DFT results

MnOsSi2 (P21) (at 3 GPa) was studied in DFT-PBEsol, where its maximum first-shell bond length around osmium equals 2.853 Å and its volumetric strain equals -1.195 %. Within DFT-HSE06, cubic TiAg2Al (Fm-3m) is found to have a bulk elastic modulus of 123 GPa. B2AsSb (R3m) was studied in DFT-r2SCAN, where its Debye temperature (elastic) equals 563.5 K. Within DFT-HSE06, tetragonal Mg2GdAg (I4/mmm) is found to have a mean atomic volume of 22 Å³ per atom. Within DFT (LDA), monoclinic ZrTi4Ir (C2/m) (+1.5% (001) biaxial strain) is found to have a density of states within about 0.2 eV of the Fermi energy of 1.184 states/eV per atom. hexagonal TiCr2AlC2 (P63/mmc) (+1.12% shear deformation between [11-20] and [0001]) was studied in DFT-PBEsol, where its magnetic moment equals 0.2 μ_B/atom. Within vdW-DF2, orthorhombic SnHg2STe2 (Imm2) is found to have a density of states within about 0.2 eV of the Fermi energy of 0.333 states/eV per atom. Within GW (G0W0 from HSE06), monoclinic Mg3Al2P4 (C2/c) (at a pressure of 6 GPa) is found to have a computed E_g^dir of 2.200 eV. Within vdW-DF-cx, orthorhombic ordered Cd0.5Zn0.5SnO2 (Imm2) is found to have a mean atomic volume of 17 Å³ per atom. Within DFT-PBEsol, ScPd5As (P4/mmm) is found to have an E_f of -0.7 eV per atom. Within DFT-PBEsol, tetragonal Fe3Ni5 (P4/mmm) (at a pressure of 6 GPa) is found to have a computed energy band gap of 0.0 eV. tetragonal Ru2Al3 (I4/mmm) (uniaxial strain ∥ [100]: +1.5%) was studied in DFT-HSE06, where its density of states within about 0.2 eV of the Fermi energy equals 0.186 states/eV per atom. Within PBEsol+SOC, cubic V7Ag (Im-3m) is found to have a density of states within about 0.2 eV of the Fermi energy of 1.305 states/eV per atom. tetragonal BaPbUCoO6 (I-4m2) was studied in DFT-r2SCAN, where its largest single-site spin moment (m_max) equals 2.508 μ_B. CoRu2Ni (P4/mmm) was studied in PET-OMat-S (machine-learned potential), where its G_H equals 120.0 GPa, its Young's modulus E in the Hill approximation equals 308.2 GPa, its stiffness matrix element C11 equals 388.7 GPa, its stiffness matrix element C12 equals 138.6 GPa, its stiffness matrix element C13 equals 188.0 GPa and its stiffness matrix element C33 equals 331.7 GPa. orthorhombic TiMoGe2Si2 (F222) was studied in DFT-r2SCAN, where its length of lattice vector a equals 4.755 Å, its b-axis length equals 8.490 Å, its c-axis lattice parameter equals 8.655 Å, its crystallographic density D_x equals 6.563 g/cm3 and its mean nearest-neighbour (NN) spacing equals 2.548 Å.